DFT results

C49 HfSi2 (space group Cmcm), at 16 GPa
functional: MACE-MPA-0 (machine-learned potential)
lowest optical phonon at the zone centre (negative if imaginary): 124.3 cm⁻¹

ordered Mg0.5Cd0.5S (space group Cm)
functional: PBEsol
formation energy: -1.0 eV per atom